We ran r²SCAN+rVV10 on Na2LaScSeS3 (space group #6) (+2% biaxial strain in the (010) plane) and found that its strain energy is 5.461 meV/atom and its mean in-plane stress σ_∥ (positive = tensile) is 1.827 GPa.
We ran DD-RSH-CAM on GaAl2P2Sb (space group #44) and found that its theoretical VBM–CBM gap is 1.4 eV.
We ran r2SCAN on Ba3Sc4O9 (space group R-3) and found that its lattice parameter along the a axis is 5.791 Å, its lattice parameter c is 23.81 Å, its density ρ is 5.302 g cm⁻³, its average nearest-neighbor distance ⟨d_NN⟩ is 2.195 Å, its shortest bond length from Sc to its first coordination sphere is 2.065 Å and its d_max from Sc to its first coordination shell is 2.244 Å.
When ordered AlP0.8As0.2 (space group #119) (-1.2% uniaxial strain along [100]) is calculated with PBEsol, the lowest Γ-point phonon frequency excluding acoustic modes (imaginary reported as negative) is 82.58 cm⁻¹, the κ_l,avg (300 K) is 39.70 W/m-K, the 300 K lattice thermal conductivity (LTC) transverse to the c axis is 46.49 W/m-K and the lattice thermal conductivity (κ_xx + κ_yy + κ_zz)/3 at 300 K with one isotope per element is 39.70 W/m-K.
We ran r2SCAN on La6InAgZn4 (space group #139) (+2.4% uniaxial strain along [001]) and found that its average volume per atom is 28 Å^3/atom.
We ran PBEsol on CdSc2O4 (space group #227) and found that its E_f is -2.9 eV per atom.
When Fr3ScF6 (space group #87) is calculated with HSE12s, the theoretical VBM–CBM gap is 8.1 eV.
When ordered Sn0.125Si0.875 (space group #115) (-1% biaxial strain in the (001) plane) is calculated with TPSS, the strain energy is 2.164 meV/atom and the mean in-plane stress σ_∥ (positive = tensile) is -1.558 GPa.
We ran PET-OMat-S (machine-learned potential) on Sc4Au3In (space group R-3m) (at 1.5 GPa) (remark: without LO-TO splitting) and found that its highest Γ-point phonon frequency is 214 cm⁻¹.
We ran SevenNet-0 (machine-learned potential) on La2GeMoO8 (space group #82) (+2.4% biaxial strain in the (001) plane, other dimensions held) and found that its strain energy is 12.88 meV/atom and its mean in-plane stress σ_∥ (positive = tensile) is 5.856 GPa.
We ran LDA on Rb2AgInCl6 (space group #225) (on the lattice of Rb2AgGaCl6) and found that its signed birefringence (n_ε − n_ω) is 0.000.
When hexagonal BaBr2 is calculated with HSE06, the theoretical minimum vertical band gap is 4.995 eV.